Computed values

Within rev-vdW-DF2, the band of the Mo-O stretch of O bonded to Mo and Si (mixed with the Si-O stretch of O bonded to Mo and Si; one mode per cell) at the reacting site before the step O-MoCl4* + H2O + H2O → O-MoCl3(OH)* + HCl + H2O (earlier: MoCl5 binds at O-H and loses Cl as HCl) on α-cristobalite SiO2(101) surface with 4.9 single silanol groups per nm² (1.6 nm² surface cell) (remark: not checked against measurements) is found to have an absolute IR intensity A per cell (E-field perpendicular to the surface) of 350 km/mol.

The band of the symmetric Ge-H stretch of GeH3 bonded to Si (one mode per cell) at the reacting site after the step GeH4(g) → GeH3* + H* (at two neighbouring top atoms (bare Si and bare Si)) on (111)-oriented silicon with hydrogen surface termination outside the reaction site (1.2 nm² surface cell) was studied in DFT-PBEsol (remark: not checked against measurements; the product may have lower forms; rough, from few k-points), where its IR intensity per cell summed over both in-plane directions equals 1.2 km/mol.

Within r2SCAN+rVV10, the band of the rock of NH2 bonded to Si (the higher in wavenumber of 2 such; one mode per cell) on amorphous Si3N4 surface terminated with 4.3 NH2 and 4.3 NH groups per nm² (1.2 nm² surface cell) (remark: not checked against measurements; one small patch, and a learned potential made the glass) is found to have an absolute IR intensity A per cell (E-field perpendicular to the surface) of 5.5 km/mol.